A Lu dopant on a La site (LuLa) (next to 4 Ag and 8 Si) in orthorhombic AgLa2Si3 (space group Fmmm, orthorhombic) (1/8 substitution) was studied in HSE06 hybrid DFT, where its electronic DOS in a window of about ±0.4 eV centered on the Fermi energy equals 0.293 states/eV per atom.
Within optB86b-vdW, a Ni dopant on a Pd site (NiPd) in tetragonal Cu2Hf2Pd (space group P4/mbm, tetragonal) (1/6 substitution) is found to have an electronic DOS in a window of about ±0.4 eV centered on the Fermi energy of 0.805 states/eV per atom.
A Ge dopant on a Cu site (GeCu) in infinite-layer CuO2Sr (space group P4/mmm, tetragonal) (1/8 substitution) was studied in GGA-PBEsol, where its electronic DOS in a window of about ±0.4 eV centered on the Fermi energy equals 0.138 states/eV per atom.
monoclinic CuNi2S6 (space group C2/m, monoclinic) was studied in r²SCAN+rVV10, where its electronic DOS in a window of about ±0.4 eV centered on the Fermi energy equals 0.538 states/eV per atom.